Relaxed structures from a DFT study of CoCp(CO)2 adsorbed on hydroxylated monoclinic ZrO2(-111), with 4.5 bridging OH per nm²

They can include metastable forms and reference structures, such as a clean host or a free molecule. Learned potentials proposed many of the starting structures, and made any amorphous part.

A slab (C7CoH17O80Zr36), relaxed in r2SCAN+rVV10 with the first 45 atoms held:
141
Lattice="11.9703 0 0 -4.9808 11.1149 0 0 0 31" pbc="T T F"
H 0.136 2.003 5.001
H 6.455 5.707 5.001
H 0.808 9.414 5
H 7.439 2.711 5.131
H 1.79 6.416 5.131
H -3.862 10.115 5.135
O -0.314 2.757 5.399
O 6.005 6.461 5.4
O 0.357 10.167 5.4
O 7.946 3.331 5.665
O 2.297 7.037 5.664
O -3.355 10.739 5.665
O 10.665 0.424 6.316
O 5.014 4.129 6.315
O -0.636 7.834 6.316
O 4.149 0.677 6.63
O 8.146 0.699 6.563
Zr 9.684 2.355 6.648
O -1.501 4.382 6.631
O 2.496 4.404 6.561
Zr 4.033 6.059 6.648
O -3.155 8.109 6.562
O 4.819 8.087 6.63
Zr -1.617 9.764 6.647
Zr 3.741 2.632 7.046
Zr -1.91 6.337 7.046
Zr 4.411 10.042 7.046
Zr 6.226 0.108 7.101
Zr 0.575 3.813 7.1
Zr 6.894 7.518 7.101
O 1.75 2.014 7.175
O 8.07 5.719 7.178
O 2.42 9.424 7.178
Zr 0.501 0.4 7.405
Zr 6.821 4.106 7.405
Zr 1.17 7.811 7.405
O 5.89 2.14 7.743
O 0.24 5.845 7.743
O 6.559 9.55 7.743
O -0.659 2.231 8.026
O 5.661 5.936 8.027
O 0.011 9.641 8.027
O 8.57 3.07 8.241
O 2.919 6.775 8.241
O -2.731 10.48 8.24
O 3.793 3.001 8.998
O -1.845 6.731 8.986
O 4.46 10.426 8.983
O 6.682 0.201 9.309
O 1.039 3.89 9.328
O 7.347 7.593 9.305
O 0.247 0.325 9.54
O 6.561 4.018 9.549
O 0.913 7.719 9.542
Zr 6.227 9.442 9.845
Zr 5.558 2.028 9.851
Zr -0.093 5.737 9.855
O 4.241 0.462 10.028
O -1.402 4.176 10.017
O 4.92 7.872 10.038
Zr 0.402 9.739 10.124
Zr -0.28 2.337 10.17
Zr 6.04 6.042 10.178
Zr 8.617 3.563 10.258
Zr 2.976 7.249 10.26
Zr -2.689 10.95 10.278
O 9.737 1.744 10.402
O 4.084 5.417 10.409
O -1.539 9.14 10.445
Zr 8.432 0.174 10.584
Zr 2.776 3.849 10.604
Zr -2.88 7.578 10.573
O 1.782 1.85 10.92
O 8.106 5.593 10.879
O 2.467 9.279 10.862
O 7.302 2 11.119
O 1.653 5.689 11.116
O -4.007 9.398 11.057
O 5.229 10.367 11.425
O 4.546 2.879 11.469
O -1.108 6.602 11.452
O 0.505 10.302 12.125
O -0.225 2.815 12.195
O 6.072 6.453 12.205
O 8.98 3.672 12.392
O 3.359 7.357 12.401
O -2.367 11.028 12.478
O 8.102 0.052 12.689
O 2.442 3.736 12.721
O -3.177 7.482 12.683
Zr 7.833 5.489 13.022
Zr 2.233 9.175 13.004
Zr 1.508 1.757 13.059
O 0.917 7.617 13.183
Zr 7.797 2.097 13.344
O 6.595 3.875 13.336
Zr 2.101 5.792 13.317
Zr 4.593 3.251 13.414
Zr -1.063 7.034 13.39
Zr -3.588 9.429 13.409
Zr 5.247 10.668 13.385
O 0.276 0.164 13.469
O 6.361 8.839 13.59
Zr -0.551 10.966 13.652
O 5.855 1.487 13.837
O 9.842 1.548 13.774
Zr -1.35 3.584 13.769
O 4.177 5.202 13.843
Zr 4.965 7.244 13.822
O 0.179 5.249 13.864
O -1.464 9.051 13.914
O 3.321 1.686 14.147
O -2.315 5.504 14.091
O 3.947 9.192 14.143
O 6.785 6.329 14.737
O 1.07 9.953 14.709
O 0.392 2.664 14.774
O 8.734 3.193 15.049
O 2.901 6.842 15.012
H 0.905 3.362 15.196
H 7.302 6.987 15.223
H 1.597 10.563 15.239
H 8.29 3.963 15.423
H 2.438 7.589 15.408
O -3.618 9.296 15.429
H 7.477 9.512 15.77
O 7.908 0.466 16.161
H 0.84 0.796 16.261
O 5.195 7.982 16.466
C 8.927 0.1 16.564
C 5.288 9.092 16.781
H 10.803 2.372 17.067
C 0.254 0.663 17.154
Co 5.439 10.731 17.241
C 11.168 1.499 17.586
H -3.968 9.862 17.992
C -4.65 10.695 18.075
C 10.628 0.963 18.813
C 6.349 10.899 19.116
H 9.803 1.379 19.37
H 6.168 10.24 19.95
